Tl4OsO5 (space group #79) was studied in r²SCAN+rVV10 shifted to the HSE06 gap, where its refractive index at 589 nm (across c) equals 1.90 and its refractive index at 589 nm (along c) equals 2.54.